First-principles data

H at an interstitial site in amorphous InGaZnO4 formed by cooling at 270 K/ps, 168-atom supercell, sample 4 by DFT (r2SCAN) (remark: a learned potential made the glass; the activation energy is too high, to judge by measurements) => long-range migration barrier from the deepest site (charge +1) 1.38 eV